Computed values

CuGaSi (F4̄3m) | PW91 | density of states within about 0.2 eV of the Fermi level: 0.276 states/eV per atom | mean Fermi velocity: 9.058 10⁵ m/s
PbSi₅ (P3m1) | RPBE | density of states within about 0.2 eV of the Fermi level: 0.122 states/eV per atom
NiAl₃ (C2/m) | PBEsol | lattice constant a: 8.859 Å | lattice constant b: 2.797 Å | lattice constant c: 4.600 Å | density: 4.164 g/cm³ | mean distance to the nearest neighbour: 2.564 Å | β of the conventional cell: 102.2 ° [observed: NiAl3 (Pnma): density 4 g/cm³]
CrNb₃S₆ (P6₃22) | PBEsol | volume: 16.8 Å³/atom
Co₂Ni₂Cu₄Al₇ (P3m1), biaxial ε∥ = -3.6%, (0001) plane | PBE | magnetic moment: 0.21 μB/atom
Ga₂AlAs₃ (P3m1) | PBEsol | volume: 22.8 Å³/atom
InTe (P6₃/mmc) | PBE+D4+SOC | shear modulus (Hill average): 13.25 GPa | Young's modulus (Hill average): 33.54 GPa | elastic constant C11: 50.37 GPa | elastic constant C12: 16.66 GPa | elastic constant C13: 11.51 GPa | elastic constant C33: 37.80 GPa
MnPt₅Ni₆ (P4/mmm), biaxial ε∥ = +1%, (001) plane | PET-OMat-S (machine-learned potential) | energy relative to the unstrained cell: 1.808 meV/atom | mean in-plane stress, positive in tension: 2.141 GPa
AlBNSb (P3m1) | LDA | density of states within about 0.2 eV of the Fermi level: 0.177 states/eV per atom
Pb₂ZrHfO₆ (P4mm) | TASK | theoretical band gap: 3.58 eV
A-site-ordered BaLaMn₂O₆, magnetic ordering: ferromagnetic | PBE | formation energy: -2.41 eV/atom
HfNb₃N₄ (Imm2) | PET-OMat-S (machine-learned potential) | formation energy: -1.25 eV/atom
ZrMoN₂ (P6̄) | PBEsol (remark: doubtful) | formation energy: -1.20 eV/atom
Sr₂TiZrO₆ (P4/mmm) | r2SCAN | density: 5.190 g/cm³ | mean distance to the nearest neighbour: 2.151 Å | lattice constant a: 5.688 Å | lattice constant c: 4.058 Å | mean distance from the Zr site to its 6 nearest neighbours: 2.060 Å
Co₅Ag₆Cu (P3m1) | MACE-MPA-0 (machine-learned potential) | volume: 14.8 Å³/atom
GaB₃N₂P₂ (P3m1) | PBE+D3(BJ) | density: 3.416 g/cm³ | mean distance to the nearest neighbour: 1.827 Å | lattice constant a: 2.558 Å | lattice constant c: 16.48 Å | mean distance from the Ga site to its first shell of neighbours: 2.164 Å